Calculated properties

hybrid DFT (HSE06) run on ordered CdSn0.5Si0.5As2 [No. 82], P atom occupying a Si lattice site (PSi) finished: charge-state transition level (+1/0) referenced to the VBM = 0.91 eV, charge-state transition level (+1/0) under the CBM = 0.00 eV
r2SCAN+rVV10 run on In2RuI8 [No. 12] finished: V/N = 39.0 Å³ per atom
hybrid DFT (HSE06) run on AgAlSeS [No. 9], antisite S on the Al sublattice (SAl) finished: charge-state transition level (+1/0) referenced to the VBM = 0.46 eV, charge-state transition level (+1/0) under the CBM = 2.23 eV, charge-state transition level (0/-1) referenced to the VBM = 1.12 eV, charge-state transition level (0/-1) under the CBM = 1.56 eV, charge-state transition level (-1/-2) referenced to the VBM = 1.96 eV, charge-state transition level (-1/-2) under the CBM = 0.72 eV
hybrid DFT (HSE06) run on c-boron arsenide, defect pair of a Si atom occupying an As lattice site and a missing As atom (SiAs–VAs) (remark: Si_As–v_As(+1) can rearrange into a lower defect; Si_As–v_As(0) can rearrange into a lower defect; at or just beyond a band edge in HSE06) finished: charge-state transition level (+1/0) referenced to the VBM = -0.10 eV, charge-state transition level (+1/0) under the CBM = 1.92 eV
r2SCAN with HSE06 band edges run on Ba3NF3 [No. 11], antisite F on the N sublattice (FN) (remark: further charges may be stable) finished: number of unpaired spins in charge state +2 = 0.00, number of unpaired spins in charge state +1 = 1
DFT (r2SCAN) run on (001)-oriented La2PdPt surface [No. 38], outermost layer La, subsurface Pt finished: work function φ = 2.45 eV
DFT (r2SCAN) run on inverse Heusler Fe2CoGe, dilute Ga impurity (remark: it replaces Ge) finished: E_sol at the solubility limit = 0.24 eV, volume change of the host lattice = 1.0 Å³ per solute atom
r2SCAN+rVV10 run on (011)-oriented LaCuTeSe surface [No. 14], outermost layer Cu, subsurface Te, from the bulk band edges finished: electron affinity = 3.81 eV